Simulation summary

compound & space group & system & method & remark & result \\
\hline
In6GaP7 & R3m & - & PBE & - & computed Eg^dir 0.513 eV \\
cesium titanium trichloride & No. 194 & ε_biax = -1.5% in the (0001) plane & vdW-DF-cx & doubtful: the k-mesh, or the interpolation on it, may be too coarse & net magnetic moment μ 0.23 μB/atom \\
ordered In0.5Ga0.5S & No. 186 & - & PBE+D3(BJ) & - & directionally averaged hole effective mass (harmonic mean) 0.317 m₀; arithmetic mean of the Voigt and Reuss shear moduli 18.71 GPa; aggregate Young's modulus Y (VRH) 46.95 GPa; elastic stiffness coefficient c11 88.22 GPa; elastic stiffness coefficient c12 26.11 GPa \\
Hg3S2Se & P3m1 & - & PBE & - & compression modulus 47 GPa \\
ordered CdS0.5Se0.5 & No. 129 & - & r²SCAN+rVV10 & without LO-TO splitting & highest-frequency Γ mode without LO–TO splitting 267 cm⁻¹ \\
Sr2HfRuO6 & I4/m & - & PBE & - & V/N 13.1 Å^3/atom \\
BaSrTi2O6 & Amm2 & -3% biaxial strain in the (001) plane & PBE & - & longest center-to-vertex distance in the Ba coordination polyhedron 3.166 Å; strain perpendicular to the (001) plane 11.03 % \\
CNNb2 & No. 74 & - & r2SCAN & doubtful & energy relative to the R-3m ordering 21.93 meV per atom \\